DFT results

PET-MAD-S 1.6 (machine-learned potential) predicts that F4H2KRb in I422 (at 4 GPa) has a volume of 13.0 Å³ per atom.
PBEsol gives Ca5VO6 in C2/m (+1% uniaxial strain along [010]) (remark: not the ground state) a lowest optical phonon at the zone centre (negative if imaginary) of 185.0 cm⁻¹.